Compound & Symmetry & Case & Theory & Result \\
\hline
SrHgSb$_2$O$_7$ & Imma, #74 & - & G0W0@r2SCAN, before the exciton & calculated QP gap E$_g$ (G₀W₀, no e–h interaction) 3.23 eV \\
Cs$_4$MnFe$_3$O$_8$ & P2$_1$/m, #11 & - & HSE06 hybrid DFT & crystallographic density D$_x$ 4.86 g/cm^3; signed distance to the hull of all other phases (positive above) 47 meV atom⁻¹ \\
B3AsP2 & Imm2 & (211) surface & r2SCAN+rVV10 & surface energy 2.19 J/m² \\
Sb4Si2Te3 & P-3m1 & - & HSE06 with spin-orbit coupling & HSE06 band gap including spin–orbit coupling 0.06 eV; E$_{inv}$ (HSE06, negative for inverted bands) 0.06 eV \\